DFT (r2SCAN) predicts that tetragonal SrLaAlGeO$_{6}$ [I$\bar{4}$] has a V/N of 11.0 Å³ per atom.